Computed values

## LiCoPO4 (space group C2/c), neutral P-on-Li antisite, 42-atom cell, from the pure elements
r2SCAN+rVV10 results
formation enthalpy: 7.0 eV

## CaLa2CSn (space group P4/mmm)
r²SCAN results
lattice constant a: 5.207 Å
c-axis lattice parameter: 5.054 Å